Computed values

We ran ωB97M-V//r2SCAN+rVV10 on the reaction Al(NMe2)* + F* + HNMe2(g) → Al(NMe2)2* + HF(g) at a top Al atom (originally bonded to 3 F and 3 O) on (0001) surface of fluorinated α-Al2O3, 10.2 F atoms/nm² (1.37 nm² cell of a rebuilt version of the surface) (remark: not checked against measurements; the surface has many rebuilt forms, and lower ones may exist) and found that its ligand uptake energy (negative = exothermic) is 0.11 eV. We ran r2SCAN+rVV10 on the reaction Hf(NMe2)* + F* + Ga(NMe2)3(g) → Hf(NMe2)2* + GaF(NMe2)2(g) at a top Hf atom (originally bonded to 6 F) on HfF4 (-111) (lateral cell area of 1.78 nm²) (remark: not checked against measurements; a state may be metastable) and found that its ligand uptake energy (negative = exothermic) is 0.20 eV. When the reaction AlI* + F* + HI(g) → AlI2* + HF(g) at a top Al atom (originally bonded to 6 F) on six-coordinate site of α-AlF3(01-12) (lateral cell area of 1.92 nm²) is calculated with HSE06-D3(BJ)//r2SCAN+rVV10 (remark: not checked against measurements; a state may be metastable), the ligand uptake energy (negative = exothermic) is 0.86 eV.